| formula | system | theory | remark | ¹⁷O quadrupolar coupling constant C_Q [MHz] |
|---|---|---|---|---|
| amorphous In-Zn oxide (In:Zn = 1:3) | O atom (bonded to 2 In and 2 Zn at 1.99 to 2.43 Å), defect-free, quenched sample 5 | LAK on r2SCAN geometries | such values missed their lab check; a learned potential made the glass | -1.90 |
| a-GaZnO (Ga:Zn = 1:1) | O atom (bonded to 2 Ga and 1 Zn; 2.85 Å from the defect) at an O vacancy holding one H (charge +1; as H on metal; the missing O was bonded to 1 Ga and 3 Zn; nearest metals Ga at 1.9 Å, Zn at 2.1 Å, Zn at 2.7 Å, Ga at 2.8 Å and Zn at 3.1 Å) | LAK on r2SCAN geometries | such values missed their lab check; a learned potential made the glass | 5.13 |